L12 Ni3Ge by BEEF-vdW => density of electronic states g(E) within roughly 0.4 eV on either side of the Fermi level 0.702 states/eV per atom
L12 Pt3Ag [Pm-3m], Rh substituting for Ag, 1 in 8 by r2SCAN meta-GGA => density of electronic states g(E) within roughly 0.4 eV on either side of the Fermi level 0.930 states/eV per atom
HfGe2 (hafnium digermanide) [C2/c], Ta_{Hf}, 1/10 substitution by optB86b-vdW => density of electronic states g(E) within roughly 0.4 eV on either side of the Fermi level 0.337 states/eV per atom
Ti3Ta2Al2C3 [R-3m] by r2SCAN meta-GGA => density of electronic states g(E) within roughly 0.4 eV on either side of the Fermi level 0.294 states/eV per atom
ScRhAs [P31m], P substituting for As (next to 6 Rh and 3 Sc), 1 in 9 by mBEEF (remark: doubtful: the cell isn't fully relaxed) => density of electronic states g(E) within roughly 0.4 eV on either side of the Fermi level 0.600 states/eV per atom
TaNb3C2 [Pmn21] by mBEEF => density of electronic states g(E) within roughly 0.4 eV on either side of the Fermi level 0.352 states/eV per atom
SrMgNiGa [R3m], Zr_{Sr}, 1/8 substitution by r2SCAN meta-GGA => density of electronic states g(E) within roughly 0.4 eV on either side of the Fermi level 0.628 states/eV per atom
HfZr5P6 [C2/m] by HISS => density of electronic states g(E) within roughly 0.4 eV on either side of the Fermi level 0.412 states/eV per atom
BaSrAu2AsP [C2221] by r2SCAN meta-GGA => density of electronic states g(E) within roughly 0.4 eV on either side of the Fermi level 0.192 states/eV per atom, energy relative to the composition-weighted average of BaSrAu2P2 and BaSrAu2As2 in their I-4m2 forms 2.109 meV/atom
Mn2AgAl3 [P4/mmm] by DFT-LDA => density of electronic states g(E) within roughly 0.4 eV on either side of the Fermi level 0.471 states/eV per atom, electron spin polarization in an energy window around EF -23.34 %, maximum local spin moment 2.593 μB
Rh4Co5 [I4/mmm], Fe substituting for Co (next to 8 Co and 4 Rh), 1 in 15 by BEEF-vdW => density of electronic states g(E) within roughly 0.4 eV on either side of the Fermi level 1.430 states/eV per atom, electron spin polarization in an energy window around EF -26.51 %, total spin magnetic moment of the cell 33.81 μB, maximum local spin moment 2.719 μB
AgNi5Te8 [I-4m2] by TM => density of electronic states g(E) within roughly 0.4 eV on either side of the Fermi level 0.649 states/eV per atom
CaMg6La [P-6m2] by DFT (PBEsol) => density of electronic states g(E) within roughly 0.4 eV on either side of the Fermi level 0.761 states/eV per atom
LaAu4Sb [F-43m] by WC (remark: doubtful) => density of electronic states g(E) within roughly 0.4 eV on either side of the Fermi level 0.350 states/eV per atom
Mg3Y3Au2Ag [P-62m] by SCAN => density of electronic states g(E) within roughly 0.4 eV on either side of the Fermi level 0.738 states/eV per atom
MoNi5 [Cmmm] by DFT (PBEsol) => density of electronic states g(E) within roughly 0.4 eV on either side of the Fermi level 1.068 states/eV per atom